DFT results

Bi2Mn2O7 in C2/m; r2SCAN; net moment: 0.8 μB/atom
Co3Cu3NiZn in P-6m2; LDA (VWN); net moment: 0.6 μB/atom
Co2P2Sr in I4/mmm, [001] axis strained uniaxially by +1.6%; r2SCAN; net moment: 0.2 μB/atom
AlCr2O6V in R3; r2SCAN (remark: not the ground state); net moment: 0.8 μB/atom